Computed values

mBJ predicts that cubic TiAuIn in F-43m has a hole effective mass mh* harmonically averaged over directions of 1.024 m_0.
r2SCAN gives monoclinic Cd4S3Te in Cm (remark: doubtful) a hole effective mass mh* harmonically averaged over directions of 0.349 m_0.